Computed values

[PET-OMat-S (machine-learned potential)] Rb2Na2SeTe [P4mm]: formation energy = -1.05 eV/atom
[r2SCAN+D3(BJ)-ATM] rhombohedral GaPtCa2O6 [R-3]: formation energy = -2.06 eV/atom
[WC] monoclinic Y4LaSi2O12 [C2/m] (remark: doubtful: it includes the strain energy of another functional's geometry): formation energy = -3.36 eV/atom
[SevenNet-0 (machine-learned potential)] monoclinic Cd5S4Se [Cm]: formation energy = -0.64 eV/atom
[rSCAN] trigonal Co2Pd3Mg [P-3m1] (remark: doubtful: it includes the strain energy of another functional's geometry): formation energy = -0.15 eV/atom
[DFT (r2SCAN)] hexagonal AlRuZr4N2 [P-6m2]: formation energy = -1.13 eV/atom
[r2SCAN+D3(BJ)] hexagonal Mo3NbSe8 [P-6m2]: formation energy = -0.80 eV/atom
[r2SCAN+D3(BJ)] triclinic Zr3HfO8 [P1] (remark: doubtful: it includes the strain energy of another functional's geometry): formation energy = -3.79 eV/atom
[DFT (PBEsol)] Y2ZnGa3 [P3m1]: formation energy = -0.66 eV/atom
[DFT (PBEsol)] tetragonal NiPtCo2Cu2 [P4/mmm]: formation energy = 0.08 eV/atom
[PET-MAD-S 1.6 (machine-learned potential)] rhombohedral PdRaBr6 [R-3m]: formation energy = -1.26 eV/atom
[hybrid DFT (HSE06)] Nb3Ti2Mo4 [P-3m1] (remark: doubtful: it includes the strain energy of another functional's geometry): formation energy = -0.08 eV/atom
[hybrid DFT (HSE06)] hexagonal Al2Hf [P6/mmm] (remark: doubtful: it includes the strain energy of another functional's geometry): formation energy = -0.37 eV/atom
[DFT (r2SCAN)] monoclinic Mg4Cd2SOTe4 [C2]: formation energy = -1.06 eV/atom
[SevenNet-l3i5 (machine-learned potential)] monoclinic CdPb2S2Se [Cm]: formation energy = -0.53 eV/atom
[revTPSS] trigonal In2CdPd9 [P-3m1] (remark: doubtful: it includes the strain energy of another functional's geometry): formation energy = -0.38 eV/atom
[DFT (r2SCAN)] rhombohedral Au2GeSb [R-3m]: formation energy = 0.07 eV/atom
[DFT (r2SCAN)] CsKF2 [R-3m]: formation energy = -2.89 eV/atom
[DFT (PBEsol)] tetragonal Al2InScN4 [P-4m2]: formation energy = -1.10 eV/atom
[DFT (r2SCAN)] monoclinic AlGa2P2As [Cm]: formation energy = -0.56 eV/atom
[r2SCAN+D3(BJ)+SOC] trigonal Zn5Cd3S8 [P3m1] (remark: doubtful: it includes the strain energy of another functional's geometry): formation energy = -0.93 eV/atom
[DFT (PBEsol)] Cs2TeBr4I2 [I4/mmm]: formation energy = -1.18 eV/atom
[DFT (PBEsol)] tetragonal AlGa2NAs2 [I-4m2]: formation energy = -0.19 eV/atom
[DFT (PBEsol)] rhombohedral Zn8S3Se5 [R3m]: formation energy = -0.72 eV/atom
[PET-OMat-S (machine-learned potential)] orthorhombic Zn2Ni4ScYSr2 [C222]: formation energy = -0.22 eV/atom
[hybrid DFT (HSE06)] orthorhombic Ga2InIr3Fe3Ti3 [Imm2]: formation energy = -0.49 eV/atom
[vdW-DF-cx] tetragonal Al5RhY [P4/mmm] (remark: doubtful: it includes the strain energy of another functional's geometry): formation energy = -0.62 eV/atom
[PET-OMAD-S (machine-learned potential)] cubic RhHfLiGe [F-43m]: formation energy = -0.73 eV/atom
[RPA@r2SCAN] hexagonal LiO: formation energy = -1.60 eV/atom [measured: formation enthalpy = -634.3 kJ/mol for Li2O2 (298.15 K)]
[PET-MAD-S 1.6 (machine-learned potential)] monoclinic Be2Li3NaTe2S2 [Cm]: formation energy = -1.06 eV/atom
[PET-OMat-S (machine-learned potential)] RbNaZn2P2 [P-3m1]: formation energy = -0.43 eV/atom
[rMS-RPBEl] CsAu3Te2 [P-3m1]: formation energy = -0.45 eV/atom